Calculated properties

Within DFT (r2SCAN), RhNi₃ in I4/mmm is found to have a nearest neighbours (Ni–Ni) of 2.53 Å and a nearest neighbours (Ni–Rh) of 2.53 Å.

RhCu5Zn6 in Cmmm was studied in DFT (r2SCAN), where its states at the Fermi level per eV per atom of its element (Rh 4d) equals 0.68, its states at the Fermi level per eV per atom of its element (Cu 3d) equals 0.093 and its states at the Fermi level per eV per atom of its element (Zn 3d) equals 0.008.

NiMn5O4(BO3)2 in Pmc21 was studied in r2SCAN+U, where its electron mass (along b) equals 1.4 m_e and its electron mass (along a) equals 9.0 m_e.

CsB₂F₈ in C2/m was studied in DFT (r2SCAN), where its mean Bader charge (Cs) equals 0.97 e, its mean Bader charge (B) equals 2.52 e and its mean Bader charge (F) equals -0.75 e.

Within r2SCAN+rVV10, Bi₂Ca₂Sr₂O in I4/mmm is found to have a distance to the next valence band of 0.00 eV.

Mo₂CaO₄ in Fd3̄m was studied in DFT (r2SCAN), where its Curie Weiss temperature equals -631 K.

Within r2SCAN+rVV10, WLiNaS₄ in Cmcm is found to have a mean Bader basin volume (Na) of 9.2 Å³, a mean Bader basin volume (Li) of 4.0 Å³, a mean Bader basin volume (W) of 15.3 Å³ and a mean Bader basin volume (S) of 34.8 Å³.

Within r2SCAN+rVV10, C₁₄H₁₂Br₄ in P1̄ is found to have a mean Bader basin volume (C) of 9.9 Å³, a mean Bader basin volume (H) of 6.1 Å³ and a mean Bader basin volume (Br) of 35.8 Å³.

MnRh2Al3 in P4/mmm was studied in DFT (r2SCAN), where its elastic constant (C11) equals 301 GPa, its elastic constant (C12) equals 73.0 GPa, its elastic constant (C13) equals 116 GPa, its elastic constant (C33) equals 197 GPa, its elastic constant (C44) equals 127 GPa and its elastic constant (C66) equals 112 GPa.

Within r2SCAN shifted to the HSE06 gap, CuBF₄ in P2₁/c is found to have an onset of direct absorption at 1 per μm of 3.49 eV, a theoretical onset above band gap of 0.11 eV, an onset of direct absorption at 10 per μm of 3.96 eV, a direct absorption at 589 nm of 0.00 per μm and an efficiency of an ideal solar cell 0.5 μm thick by direct absorption of 1.2 %.

Pa₃KRb₂S₈ in R3m was studied in r2SCAN+rVV10, where its volume equals 33 Å³ per atom.

Ag₂MgCaSb₂ in Pm was studied in DFT (r2SCAN), where its plasma frequency equals 0.75 eV, its rms Fermi velocity equals 3.77 ×10⁵ m/s, its resistivity times mean free path equals 339 ×10⁻¹⁶ Ω m², its lowest plasma frequency equals 0.71 eV, its highest plasma frequency equals 0.79 eV and its resistivity times mean free path along best axis equals 314 ×10⁻¹⁶ Ω m².